Computed values

At the harmonic transition-state theory on r2SCAN+rVV10//rev-vdW-DF2 level, the bond-breaking step H2O* → OH* + H* on bromine-precovered molybdenum (321), 7.2 Br nm⁻² (1.11 nm² cell) (remark: the same calculation in rev-vdW-DF2 missed its lab check on clean surfaces' barriers; any barrier to entering the layer is left out) shows a log10 of the reaction probability per collision from the gas (300 °C, if the layer doesn't block it) of -0.2.
At the harmonic transition-state theory on RPBE//rev-vdW-DF2 level, the elementary step Ru(CO)5* + * → Ru(CO)4* + CO* on Ru(0001) (remark: it probably has a faster way to split) shows a log10 of the reaction probability per collision from the gas (300 °C) of 0.0.